Calculations on monoclinic Li4Ge4Ta3NbO20 (Pm) with PBEsol (remark: doubtful: it includes the strain energy of another functional's geometry) yield a mixing enthalpy with respect to Pnma LiGeNbO5 and Pnma LiGeTaO5 of 0.424 meV per atom.
Calculations on the (001) monoclinic intermetallic PdNi surface (C2/m) (4.3 Å thick) with PBEsol yield an average nearest-neighbor distance ⟨d_NN⟩ of 2.448 Å, a distance between the top and bottom atomic planes of the slab of 2.644 Å and a minimum interatomic distance of 2.448 Å.
Calculations on orthorhombic tin platinum selenide (SnPtSe4) (Imma) with PBE yield a lattice constant a of 7.585 Å, a b lattice parameter of 7.801 Å, a c-axis lattice parameter of 10.76 Å, a D_calc of 6.572 g/cm3, an average nearest-neighbor distance ⟨d_NN⟩ of 2.571 Å and a minimum interatomic distance of 2.538 Å.
Calculations on a neutral H interstitial in CsRb3H4 (Pm-3m) (32-atom cell, from the pure elements) with PBEsol yield an E_form of 1.0 eV.
With LDA, we obtain for a two-dimensional structure of monoclinic tin platinum sulfide (SnPtS4) (P2/m) (3-layer) an electron effective mass of 0.67 m0.
Calculations on cubic intermetallic LiTbPb (F-43m) with PBEsol yield a lattice constant a of 6.620 Å, a D_calc of 8.542 g/cm3, an average nearest-neighbor distance ⟨d_NN⟩ of 2.866 Å and an avg. distance from Li to its 8 NNs of 2.866 Å.
Calculations on cubic intermetallic MnFe (Pm-3m) with LDA yield a volume per atom of 10 A^3/atom.
With SevenNet-l3i5 (machine-learned potential), we obtain for the (101) facet of tetragonal potassium iron arsenide (KFe2As2) (I4/mmm) (7.1 Å thick) an E_surf of 0.8 J m-2.
Calculations on a neutral gallium-on-palladium antisite (Ga_{Pd}) in cubic intermetallic Pd3Ga7 (Im-3m) (gallium-rich, 40 atoms/cell) with LDA (remark: doubtful: it includes the strain energy of another functional's geometry) yield an E_form of 0.0 eV.
With HSE06@PBE, we obtain for a (100) film of HfO2 (about 12 Å thick) a calculated band gap of 5.9 eV.
With PBE, we obtain for the (11-20) hcp rhenium surface (P6_3/mmc) (6.9 Å thick) an average DOS within approximately ±0.2 eV of the Fermi level of 0.900 states/eV per atom.
With PBE+D3(BJ), we obtain for a two-dimensional structure of rhombohedral antimony(III) selenide (2-layer) an energy of cleavage of 0.4 J m-2.
Calculations on HfTaSe4 (P2/m) with vdW-DF-cx yield an average DOS within approximately ±0.2 eV of the Fermi level of 0.372 states/eV per atom.
With SCAN, we obtain for the (001) surface of MnP-type PtGe (Pnma) (12.2 Å film) an average DOS within approximately ±0.2 eV of the Fermi level of 0.311 states/eV per atom.
With r2SCAN, we obtain for the (111) L12 Ni3Fe surface (Pm-3m) (8.1 Å thick) a magnetization M of 1.3 μ_B/atom.
Calculations on hexagonal intermetallic NiFe (P-6m2) with PBEsol yield an average DOS within approximately ±0.2 eV of the Fermi level of 0.946 states/eV per atom, an average band velocity magnitude at E_F of 3.159 10⁵ m/s, a spin polarisation near the Fermi level of -41.84 % and a largest on-site spin moment of 2.333 μB. Experiment gives Fe0.5Ni0.5 (alloy, Fm-3m) an ordered moment of 2.54 μB (single crystal, for Fe, 300 K, disordered, neutron scattering).